Simulation summary

HSE06+D3 gives POCl3 in Pmn21 a calculated band gap of 6.44 eV.
HLE17 predicts that Rb3TcO4 in I-42m, No. 121 (+1% uniaxial deformation along [100]) has a calculated band gap of 0.98 eV.
rev-vdW-DF2 gives ordered GeSe0.5Te0.5 in P21/m, No. 11 (shear strain of +3.38% between the [100] and [010] directions) (remark: doubtful: the gap is so narrow that the bands may be crossed or inverted) a calculated band gap of 0.12 eV.
r²SCAN gives LaCuGe in P-6m2, No. 187 (+1.5% equibiaxial strain in (0001), other strain components zero) a calculated band gap of 0.00 eV.
PBEsol predicts that MgPt2Ni in P4/mmm, No. 123 (ferromagnetic) has a calculated band gap of 0.00 eV.
r²SCAN gives CsPo in Pbam, No. 55 ((001) plane strained biaxially by +2%) a calculated band gap of 0.86 eV.
evGW0@PBEsol predicts that thallium lead triiodide (TlPbI3) in Pnma, No. 62 has a calculated band gap of 3.18 eV. In the lab, TlPbI3 (perovskite-like) shows a band gap of 2.3 eV.
SCAN gives B8 beryllium telluride (at 10 gigapascals) a calculated band gap of 0.00 eV. Experimentally, BeTe (F-43m) at ambient pressure has a band gap of 2.8 eV (indirect).
r²SCAN gives CoNi3TaGe in P3m1, No. 156 a calculated band gap of 0.00 eV.
vdW-DF-C09 gives TaMo3Se6Te2 in Cm, No. 8 a calculated band gap of 0.00 eV.
HSE06 gives Y4Al5Zn in Amm2, No. 38 a calculated band gap of 0.00 eV.
LDA gives zinc selenogallate (ZnGa2Se4) in Fd-3m, No. 227 (-1.5% uniaxial deformation along [110]) a calculated band gap of 0.17 eV. As measured, unstrained ZnGa2Se4 (phase not stated) has a band gap of 2.2 eV (298 K, approximate).
evGW0@r²SCAN predicts that WTeO6 in R-3, No. 148 has a calculated band gap of 3.79 eV.
r²SCAN+SOC predicts that CaBeAsH in P3m1, No. 156 has a calculated band gap of 1.62 eV.
BLYP gives Cr4Fe in I4/m a calculated band gap of 0.00 eV.
HSE06 gives Si7C5Ge2 in R3m, No. 160 (at 4 gigapascals) a calculated band gap of 0.00 eV.
B3PW91 gives hexagonal yttrium(III) oxide in P-3m1, No. 164 (-3% [11-20] uniaxial strain, lateral dimensions fixed) a calculated band gap of 6.19 eV. As measured, unstrained Y2O3 (cubic, Ia-3) has a band gap of 5.6 eV.
PBEsol+DMFT predicts that YTiGe in I4/mmm, No. 139 has a calculated band gap of 0.00 eV.
HSE06 predicts that V2MoTe6 in P-6m2, No. 187 has a calculated band gap of 0.51 eV.
PBEsol+SOC predicts that Ni3SbI3 in Pm, No. 6 has a calculated band gap of 0.00 eV.
HSE06 predicts that MnFe8Pt3 in Pmmm (remark: not the ground state; doubtful: it relaxed to a cell whose proportions differ from the given one's by over 8%) has a calculated band gap of 0.00 eV.
r²SCAN predicts that BaAgPO4 in P-421m has a calculated band gap of 2.25 eV.
TASK predicts that Ba3ZnSe4 in R-3c, No. 167 (+1.6% uniaxial deformation along [0001]) has a calculated band gap of 3.15 eV.
HSE06 gives AuAlSnSe4 in C2, No. 5 (chemically ordered, I-4) a calculated band gap of 1.33 eV.
HSE12s predicts that BaEu2Cu6Al3 in C2/m (+3.6% biaxial strain in the (010) plane, other dimensions held) has a calculated band gap of 0.00 eV.
HSE06 gives C14H18Br2At2N2 in P-1, No. 2 (at 1.5 gigapascals) a calculated band gap of 3.44 eV.
PBE0 gives As2S3 in Pnma a calculated band gap of 2.55 eV. In experiments on As2S3 (amorphous, glass), the band gap is 2.4 eV (approximate value).
HISS gives Cr3Au5 in Cmmm, No. 65 (at 2 gigapascals) (remark: not the ground state) a calculated band gap of 0.00 eV.
HSE03 gives Ti2Rh2Co2ZnAl in Pmmm, No. 47 a calculated band gap of 0.00 eV.
HSE06 gives RaVF6 in R-3m, No. 166 a calculated band gap of 3.24 eV.
TM gives PdSiTe in Pca21 (+1% biaxial strain in the (100) plane) a calculated band gap of 0.00 eV.
BEEF-vdW predicts that Pt2Cu3 in I4/mmm, No. 139 has a calculated band gap of 0.00 eV.